## SiH<sub>4</sub>* dissociation to SiH<sub>3</sub>* + H* on O/Mo(110) with 8.0 O atoms/nm², simulation cell of 1.12 nm² in the surface plane
rev-vdW-DF2 results
remark: this method missed its lab check on clean surfaces' barriers; the layer rearranges into a higher form than its reference, and a lower one may exist; the top lies below the separated reactants or products
transition-state energy referenced to the vapour-phase reactant: -1.95 eV

## reaction Rh(acac)(cod)* → Rh(CH3C(O)CHC(CH2)O)(cod)* + H* on Rh(111) precovered with 1.3 acac per nm², 1.57 nm² cell, acac: acetylacetonate, cod: 1,5-cyclooctadiene
rev-vdW-DF2 results
remark: this method missed its lab check on clean surfaces' barriers; any barrier to entering the layer is left out
transition-state energy referenced to the vapour-phase reactant: -1.89 eV